Simulation summary

Formula & Symmetry & Theory & Result \\
\hline
Ga3CuAs2Te2 & P-4m2, #115 & DFT (r2SCAN) & lowest optical phonon at the zone centre (negative if imaginary) 50.36 cm⁻¹ \\
AlPdPtMg & F-43m, #216 & DFT-PBEsol & density of states within about 0.2 eV of the Fermi level 0.383 states/eV per atom; mean Fermi velocity 8.643 10⁵ m/s; shear modulus (Hill average) 34.73 GPa; Young's modulus (Hill average) 96.87 GPa; elastic constant C11 163.7 GPa; elastic constant C12 147.7 GPa \\